Within PBEsol, a cluster of 6 Pt atoms on the bare GaN(10-10) surface (lowest-lying isomer found, unreacted with the support) (remark: the same calculation in r2SCAN+rVV10 missed its lab check; a larger cell may hold a lower, longer shape; the program warned about an electronic state) is found to have a per-atom atomisation energy of the adsorbed cluster into gas-phase atoms, leaving the clean slab of 5.27 eV.

3-atom In nucleus on a substrate-free MoS₂ monolayer with one S vacancy for every 16 top S sites (lowest-lying isomer found, unreacted with the support) was studied in rev-vdW-DF2 (remark: the same calculation in r2SCAN+rVV10 missed its lab check; a much lower form may have been missed; a cluster changed between flat and heaped in this method; the heaped form may be barely stable, or a saddle; the flat form isn't level), where its per-atom atomisation energy of the adsorbed cluster into gas-phase atoms, leaving the clean slab equals 2.21 eV.